Q: What does PBEsol give for a (010)-oriented Fe3Co surface in Cmmm, orthorhombic (8.1 Å thick film) (remark: doubtful: it includes the strain energy of another functional's geometry)?
A: The surface energy γ is 2.7 J/m².

Task: estimate the PBE+D3(BJ) result for a (10-10)-oriented wurtzite cadmium sulfide surface in P6_3mc, hexagonal (14.6 Å thick film) (remark: doubtful: it includes the strain energy of another functional's geometry).
Answer: surface energy γ 0.5 J/m²

Q: What does PBE give for the (10-11) surface of Li3Bi in P63/mmc (11.2 Å film)?
A: The surface energy γ is 0.6 J/m².

Q: What does PBEsol give for a (0001)-oriented Ag3Cd surface in P6_3/mmc, hexagonal (7.2 Å thick film)?
A: The surface energy γ is 0.9 J/m².